- near-interface hydrogen interstitial in a-HfO2/ML-MoS2, 0.4 Å into the monolayer MoS2 from interface 2, bonded to 1 O at charge +1, bonded to 1 S at charge -1: TASK (remark: one site in one model; a metastable level in HSE06; the same calculation in HSE06 missed its lab check) E_t − E_V (0/-1, ML MoS2) 1.69 eV
- O vacancy near the interface between amorphous Al2O3 and monolayer MoS2, Al2O3 on top, 2.1 Å into the amorphous Al2O3 from interface 1, at a site bonded to 3 Al: HISS (remark: one site in one model; a metastable level in HSE06; not converged with the cell's size; the same calculation in HSE06 missed its lab check) E_t − E_V (+1/0, ML MoS2) 1.91 eV